{"formula": "Sc2HfZr2Pt5", "sg": "Cmcm", "xc": "r2SCAN meta-GGA", "formation energy from the elements [eV per atom]": -1.2}
{"formula": "delafossite AgFeO2", "sg": "No. 166", "xc": "r2SCAN+U+rVV10", "formation energy from the elements [eV per atom]": -1.2}
{"formula": "beta-PbO2", "sg": "No. 136", "xc": "r2SCAN meta-GGA", "formation energy from the elements [eV per atom]": -1.0, "expt.": "formation enthalpy = -277.4 kJ/mol (plattnerite, 298.15 K)"}
{"formula": "SrCuSi", "sg": "No. 187", "xc": "r2SCAN meta-GGA", "formation energy from the elements [eV per atom]": -0.4}
{"formula": "MnB3", "sg": "No. 12", "xc": "r2SCAN meta-GGA", "formation energy from the elements [eV per atom]": -0.2}
{"formula": "Pt(IO3)2", "sg": "No. 2", "xc": "r2SCAN+D4", "formation energy from the elements [eV per atom]": -0.3}
{"formula": "V2Ga", "sg": "No. 140", "xc": "GGA-PBE", "formation energy from the elements [eV per atom]": -0.1}
{"formula": "LiCu2VSe4", "sg": "No. 28", "xc": "r2SCAN+rVV10", "formation energy from the elements [eV per atom]": -0.7}
{"formula": "C3PO2", "sg": "No. 1", "xc": "r2SCAN+rVV10", "formation energy from the elements [eV per atom]": -0.9}
{"formula": "LaMnCo4", "sg": "Cmmm", "xc": "GGA-PBE", "formation energy from the elements [eV per atom]": 0.0}
{"formula": "Si2SeS3", "sg": "No. 22", "xc": "r2SCANh", "formation energy from the elements [eV per atom]": -0.7}
{"formula": "TmLuAu2", "sg": "No. 225", "xc": "GGA-PBE", "formation energy from the elements [eV per atom]": -0.9}
{"formula": "LuTiO3 perovskite", "xc": "r2SCAN meta-GGA", "formation energy from the elements [eV per atom]": -3.5}
{"formula": "NiPd2H", "sg": "No. 164", "xc": "r2SCAN meta-GGA", "formation energy from the elements [eV per atom]": 0.0}
{"formula": "NiCr2O7", "sg": "No. 4", "xc": "r2SCAN+U", "formation energy from the elements [eV per atom]": -1.5}
{"formula": "TlHgBr3", "sg": "No. 63", "xc": "r2SCAN+rVV10", "formation energy from the elements [eV per atom]": -0.7}
{"formula": "B2Se2S", "sg": "No. 63", "xc": "HSE06+D3", "formation energy from the elements [eV per atom]": -0.1}
{"formula": "SrTaO2N", "sg": "No. 127", "xc": "GGA-PBE", "formation energy from the elements [eV per atom]": -2.3}
{"formula": "YNbO4", "sg": "No. 46", "xc": "r2SCAN+U", "formation energy from the elements [eV per atom]": -3.5}
{"formula": "CsNa2NbSe4", "sg": "No. 121", "xc": "GGA-PBE", "formation energy from the elements [eV per atom]": -1.0}
{"formula": "TaVO4", "sg": "No. 30", "xc": "r2SCAN+rVV10", "formation energy from the elements [eV per atom]": -3.0}
{"formula": "FeF2", "sg": "Imma", "xc": "r2SCAN+U", "formation energy from the elements [eV per atom]": -2.4, "expt.": "FeF2 (P42/mnm): formation enthalpy = -168.7 kcal/mol (298 K)"}
{"formula": "La3Pt4Si4", "sg": "No. 71", "xc": "r2SCAN meta-GGA", "formation energy from the elements [eV per atom]": -1.2}
{"formula": "Cs2GeCl6", "sg": "No. 225", "xc": "HSEsol", "formation energy from the elements [eV per atom]": -1.6, "expt.": "formation enthalpy = -1451 kJ/mol (single crystal, 298 K)"}